First-principles data

RPBE on r2SCAN geometries predicts that antimony in place of an tantalum atom in amorphous Ta4N5 (mean over sites) (remark: not checked against measurements; a learned potential made the glass; other atoms move most in some hops; some hops don't start from their lowest state; sites were chosen for an easy hop of the host's atom) has a barrier to hop into a neighbouring Ta vacancy of 0.70 eV.